{"compound": "a free-standing (001) film of 6 cation layers cut from polar orthorhombic (Pca21) Hf0.5Zr0.5O2", "system": "polar axis c, Hf and Zr in alternate planes, with 2 × (O replaced by NH) on each face per 26 Å² cell, faces named by its polarization as cut", "method": "r2SCAN on r2SCAN+rVV10 geometries", "remark": "not checked against measurements", "ΔE_bulk of the parent phase relative to the m-phase (P21/c) [meV per cation]": 55.3}